Computed values

* C17H17I2N2P (space group No. 2): r2SCAN+rVV10 mean Bader charge on carbon atoms 0.00 e, mean Bader charge on hydrogen atoms 0.07 e, mean Bader charge on phosphorus atoms 1.73 e, mean Bader charge on nitrogen atoms -1.30 e, mean Bader charge on iodine atoms -0.21 e
* MgThUO6 (space group No. 163): r2SCAN with spin–orbit coupling magnitude of the valence-band spin splitting 0.00 meV, valence-band spin-splitting coefficient α 0.00 eV Å, conduction-band spin splitting 0.00 meV, linear spin-splitting coefficient of the conduction band 0.00 eV Å
* ordered ScSb0.75P0.25 (space group No. 65): DFT-r2SCAN shortest Sc–P bond length 2.75 Å, shortest Sc–Sb bond length 2.88 Å
* Ca2YAg3 (space group P4/mmm): DFT-r2SCAN color coordinate L* 78, redness (a*) -1, CIELAB b* 11, chroma C* 11